First-principles data

At the r²SCAN level, a (0001)-oriented trigonal CuAg<sub>8</sub> surface (P-31m) (slab thickness = 6.9 Å) shows an avg. NN distance r<sub>NN</sub> of 2.811 Å, a z<sub>max</sub> − z<sub>min</sub> of the slab's atomic positions of 4.569 Å and a shortest interatomic distance of 2.806 Å. According to GGA-PBEsol, a (110)-oriented tetragonal Ni<sub>2</sub>Pt<sub>5</sub>Co<sub>2</sub>Fe surface (P4/mmm) (slab thickness = 5.7 Å) has an avg. NN distance r<sub>NN</sub> of 2.577 Å, a z<sub>max</sub> − z<sub>min</sub> of the slab's atomic positions of 3.748 Å and a shortest interatomic distance of 2.538 Å.